the intermediate in the aqueous oxidation of the Si-Si bond of SiH(OH)2-SiH3 (a cluster model of silicon) by H2O2 with HF (3 further explicit waters, etchant at 1 mol/L, its parts already together, multistep oxidation; at this point: adduct) was studied in B3LYP-D4/C-PCM, where its distance between the central Si and the leaving Si equals 2.370 angstrom.

Within ωB97X-D3(BJ), the formation of IrH(SiH₃)₂(CO)₃ from IrH(CO)₃ and Si₂H₆ by gas-phase oxidative addition is found to have a silicon–silicon distance for the ruptured bond in the reaction product of 3.08 angstrom, a MBO(Si···Si) in the product, broken bond of 0.20, an Ir-Si distance of the shorter new bond in the product of 2.42 angstrom, a Mayer bond index of the shorter new Ir–Si bond in the product of 0.68, an interatomic distance of the longer new Ir-Si bond in the product of 2.43 angstrom and a Mayer bond index of the longer new Ir–Si bond in the product of 0.70.

the second intermediate of Si–Si bond scission in SiH₂(SiH₃)–SiH₃ (Si cluster model) by aqueous OH⁻ (no further explicit waters, etchant at 1 mol/L, associative path; at this point: with the bond broken and a new group on the center) was studied in B3LYP-D4/C-PCM, where its distance between the central Si and the leaving Si equals 4.093 angstrom, its new Si–O bond length equals 1.656 angstrom and its new bond–leaving group bond angle equals 49 °.

Within B3LYP-D4/C-PCM, the first transition state in the aqueous cleavage of the Si-Si bond of Si(OH)-Si at a corner of a ten-atom cage cut from silicon and capped with H, as on a (111) face (a cluster model of silicon) by OH⁻ with N(CH3)4⁺ (3 further explicit waters, etchant at 1 mol/L, its parts already together, direct path with no adduct; at this point: Si-O forms, Si-Si breaks and H transfer) is found to have a distance between the central Si and the leaving Si of 2.447 angstrom, a magnitude of the imaginary vibrational frequency of 511 cm^-1, a Si-O distance (forming bond) of 2.175 angstrom and an entering group–reaction centre–leaving group angle of 177 °.

the third transition state along the aqueous OH⁻ etching pathway of silicon, modeled as Si-Si bond cleavage in the SiH₂(SiH₃)-SiH₃ cluster (6 further explicit waters, etchant at 1 mol/L, associative path; at this point: H transfer) was studied in B3LYP-D4/C-PCM, where its distance between the central Si and the leaving Si equals 4.092 angstrom and its magnitude of the imaginary vibrational frequency equals 934 cm^-1.

Within B3LYP-D4/C-PCM, the second intermediate in the aqueous cleavage of the Si-Si bond of SiH3-SiH3 (a cluster model of silicon) by OH⁻ (4 further explicit waters, etchant at 1 mol/L, associative path; at this point: with the bond broken and a new group on the center) is found to have a distance between the central Si and the leaving Si of 4.278 angstrom, a new Si–O bond length of 1.658 angstrom and a new bond–leaving group bond angle of 41 °.

TS2 of the HF-mediated Si-Si bond cleavage in water for the silicon model cluster Si(SiH₃)(OH)₂-SiH₃ (1 further explicit water, etchant at 1 mol/L, associative path; at this point: Si-Si breaks and H transfer) was studied in B3LYP-D4/C-PCM, where its distance between the central Si and the leaving Si equals 3.396 angstrom and its magnitude of the imaginary vibrational frequency equals 71 cm^-1.

Within B3LYP-D4/C-PCM, the third transition state in the aqueous oxidation of the Si-Si bond of Si(SiH3)3-SiH3 (a cluster model of silicon) by H2O2 with HF (3 further explicit waters, etchant at 1 mol/L, its parts already together, multistep oxidation; at this point: Si-O forms, O-O breaks and H transfer) is found to have a distance between the central Si and the leaving Si of 3.412 angstrom, a magnitude of the imaginary vibrational frequency of 507 cm^-1, a Si-O distance (forming bond) of 2.692 angstrom and an entering group–reaction centre–leaving group angle of 76 °.

the gas-phase conversion of SiBr₄ to SiHCl₂SiBr₃ via silylation by SiH₂Cl₂ with release of HBr was studied in ωB97X-D3(BJ), where its Si-Si distance (new bond in the first product) equals 2.31 Å, its Si-Si Mayer bond order (new bond in the first product) equals 0.90, its Hirshfeld atomic charge of the silicon at the reaction centre in the first product equals 0.18 e, its H-Br bond length in the second product (bond formed by the reaction) equals 1.42 angstrom and its MBO of the newly formed H–Br bond in product 2 equals 0.99.

the first transition state in the aqueous cleavage of the Si-Si bond of Si(OH)3-Si(OH)3 (a cluster model of silicon) by HF2⁻ (3 further explicit waters, etchant at 1 mol/L, associative path; at this point: Si-F forms) was studied in B3LYP-D4/C-PCM, where its distance between the central Si and the leaving Si equals 2.342 angstrom, its magnitude of the imaginary vibrational frequency equals 113 cm^-1, its Si-F distance (forming bond) equals 2.314 angstrom and its entering group–reaction centre–leaving group angle equals 81 °.

the transition state in the aqueous oxidation of the Si-Si bond of SiH(SiH3)(OH)-SiH3 (a cluster model of silicon) by H2O2 with HF (3 further explicit waters, etchant at 1 mol/L, its parts already together, one-step oxidation; at this point: 2 Si-O bonds form, Si-Si breaks, O-O breaks and 3 H transfers) was studied in B3LYP-D4/C-PCM, where its distance between the central Si and the leaving Si equals 2.474 angstrom, its magnitude of the imaginary vibrational frequency equals 304 cm^-1, its Si-O distance (forming bond) equals 1.779 angstrom and its entering group–reaction centre–leaving group angle equals 76 °.

the second intermediate of Si–Si bond scission in Si(SiH₃)(OH)₂–SiH₃ (Si cluster model) by aqueous OH⁻ (2 further explicit waters, etchant at 1 mol/L, associative path; at this point: with the bond broken and a new group on the center) was studied in B3LYP-D4/C-PCM, where its distance between the central Si and the leaving Si equals 4.269 angstrom.